Computed values

## Cl adsorbed on clean Si(100)-p(2×2) with tilted dimers, 5.1 atoms/nm², removal of one surface atom as SiCl4(g), 1.18 nm² supercell
HSE06//r²SCAN+rVV10 results
remark: not checked against measurements; an upper bound
ΔE_rem (minimum over sites found, any ligands supplied by the surface): 5.45 eV

## H-adsorbed Cu(111) (θ = 27.3 H/nm², initially adsorbate-free surface), removal of one surface atom as Cu(g), 0.66 nm² supercell
r²SCAN+rVV10 results
remark: not checked against measurements; a rebuilt layer, which a real surface needn't reach; an upper bound
ΔE_rem (minimum over sites found, any ligands supplied by the surface): 4.72 eV

## initially bare Al(110), after adsorbing 8.9 Cl per nm², removal of one surface atom as AlCl2(g), 0.90 nm² cell
rev-vdW-DF2//r²SCAN+rVV10 results
remark: not checked against measurements; a rebuilt layer, which a real surface needn't reach; an upper bound
ΔE_rem (minimum over sites found, any ligands supplied by the surface): 2.88 eV